{"formula": "hydroxylated α-cristobalite SiO2(101) (single silanols, 4.9 OH/nm²)", "case": "band of the Si-O stretch of OH bonded to Si and Zn (one mode per cell) at the reacting site before the step Zn-O-H* + Hf(NMe2)4 → Zn-O-Hf(NMe2)3* + HNMe2 (earlier: ZnMe2 binds at O-H and loses Me as CH4, then H2O replaces the grafted group's Me with OH, releasing CH4), A_cell = 1.6 nm²", "xc": "rev-vdW-DF2", "mean internuclear distance r of the bonds taking part in the stretch [Å]": 1.672}
{"formula": "hydroxylated monoclinic HfO2(001), with 7.6 bridging OH per nm²", "case": "band of the Hf-O stretch of O bonded to three Hf (mixed with the antisymmetric Hf-O stretch of OH bonded to two Hf; antisymmetric Hf-O stretch of O bonded to three Hf; the higher in wavenumber of 2 such; one mode per cell) at the reacting site after the step O-H* + O-HfCl3* → (O)2HfCl2* + HCl (earlier: HfCl4 binds at O-H and loses Cl as HCl; one surface proton had also moved), 1.1 nm² cell", "xc": "r2SCAN+rVV10", "remark": "the product may have lower forms", "mean internuclear distance r of the bonds taking part in the stretch [Å]": 2.087, "axial component of the bond's Cartesian interatomic force constant [eV/Å²]": 6.6}